Calculated properties

Formula & Space group & Theory & Calculated band gap Eg [eV] \\
\hline
InGaAl2N4 & Amm2 & HSE06 & 2.90 \\